Be4Te3Se [P-4m2]
functional: DFT (r2SCAN)
largest shear thickness coupling k2: 1.8 %
largest clamped film e31f: 0.27 C/m²
largest harvesting figure: 1.0 GPa

hexagonal Na3Sb [P63/mmc]
functional: r2SCAN + SOC
remark: The undoped crystal's own electrons and holes change the coefficient by 10 μV/K or more up to 10¹⁸ per cm³ at 900 K, and the second set's often at heavier doping and lower temperature too. Those values hang on the gap, and on giving electrons and holes the same relaxation time. r2SCAN usually makes a gap too narrow. HSE06 gives these bands a gap of 0.85 eV
undoped Seebeck coefficient (a, 600 K): -499 μV/K
undoped Seebeck coefficient (a, 900 K): -344 μV/K
undoped Seebeck coefficient (c, 600 K): -713 μV/K
undoped Seebeck coefficient (c, 900 K): -480 μV/K

GaCu2LaSr2O7 [Ima2]
functional: DFT (r2SCAN)
mean on site force constant (Sr): 112 N/m
mean on site force constant (La): 189 N/m
mean on site force constant (Cu): 206 N/m
mean on site force constant (Ga): 356 N/m
mean on site force constant (O): 155 N/m

C2H18N8O8P2 [P-1]
functional: r2SCAN+rVV10
remark: has imaginary modes
most imaginary phonon frequency: -727 cm-1
highest phonon frequency: 3594 cm-1
highest longitudinal phonon frequency at gamma: 3593 cm-1

ZrTeO5 [C2/c], at a temperature of 300 K
functional: DFT (r2SCAN)
lattice thermal conductivity: 14 W/(m K)
isotopically pure lattice thermal conductivity: 14 W/(m K)
lattice thermal conductivity in 100 nm grains: 9.4 W/(m K)
lattice thermal diffusivity: 5.9 mm²/s
isochoric heat capacity: 2.40 MJ/(m³ K)
heat capacity weighted anharmonic linewidth percent of frequency: 1.6

Ti4CuS8 [F-43m]
functional: DFT (r2SCAN)
electron phonon coupling lambda: 0.50
three lowest branches share of lambda: 12 %
superconducting temperature: 1.5 K
superconducting temperature anisotropic: 2.0 K
superconducting temperature by McMillan's formula: 1.7 K
superconducting temperature by Allen and Dynes formula: 1.8 K

cubic K3Sb [Fm-3m]
functional: r2SCAN and r2SCAN+rVV10
electronic permittivity: 5.82
ionic permittivity: 8.43
refractive index: 2.41
birefringence: 0.000
reflectance below the gap: 0.171
electronic polarisability: 21.7 Å³ per formula unit

Fe2Mg3O7 [Cmc2_1]
functional: r2SCAN+U
vibrational free energy (50 K): 69 meV/atom
vibrational free energy (100 K): 69 meV/atom
vibrational free energy (200 K): 62 meV/atom
vibrational free energy (298 K): 49 meV/atom
vibrational free energy (600 K): -27 meV/atom
vibrational free energy (1000 K): -183 meV/atom

scheelite-type ZnCaF4, conduction-band electrons
functional: HSE06 + SOC
highest power factor over relaxation time (300 K): 3.1 ×10¹⁰ W/(m K² s)
highest power factor over relaxation time (600 K): 8.8 ×10¹⁰ W/(m K² s)
highest power factor over relaxation time (900 K): 16 ×10¹⁰ W/(m K² s)

Ca7H12Cl2 [P-6], electrons
functional: HSE06 + SOC
Seebeck coefficient at 600 K (doping 1e+18 per cm³): -752 μV/K
Seebeck coefficient at 600 K (doping 1e+19 per cm³): -554 μV/K
Seebeck coefficient at 600 K (doping 1e+20 per cm³): -357 μV/K
Seebeck coefficient at 600 K (doping 1e+21 per cm³): -174 μV/K

CuBi2AgO2S2 [P-4m2]
functional: DFT (r2SCAN)
refractive indices for light polarised (across c): 3.233
refractive indices for light polarised (along c): 3.068

InCo4CuSe8 [F-43m], at a temperature of 600 K
functional: DFT (r2SCAN)
lattice thermal conductivity: 3.7 W/(m K)
isotopically pure lattice thermal conductivity: 3.7 W/(m K)
lattice thermal conductivity in 100 nm grains: 2.4 W/(m K)
lattice thermal diffusivity: 1.7 mm²/s
isochoric heat capacity: 2.13 MJ/(m³ K)
heat capacity weighted anharmonic linewidth percent of frequency: 2.2